Simulation summary

Au3Cu2La2 (No. 63) | r2SCAN | plasma frequency 3.41 eV | rms Fermi velocity 4.00 ×10⁵ m/s | resistivity times mean free path 18.0 ×10⁻¹⁶ Ω m² | lowest plasma frequency 2.92 eV | highest plasma frequency 3.72 eV | resistivity times mean free path along best axis 15.3 ×10⁻¹⁶ Ω m²
CuN2O6 (No. 2) | r²SCAN+U+rVV10 | magnetisation 0.12 T
BaTe2 (No. 12) | r²SCAN+rVV10 | shear modulus 15.6 GPa | Young's modulus 38.8 GPa | Poisson ratio 0.24 | density 5.61 g/cm³ | hydrostatic bulk modulus 24.4 GPa | universal anisotropy index 3.4
Mo4V5Ti (No. 123) | r2SCAN | mean Bader basin volume (Ti) 12.6 Å³ | mean Bader basin volume (V) 12.0 Å³ | mean Bader basin volume (Mo) 18.2 Å³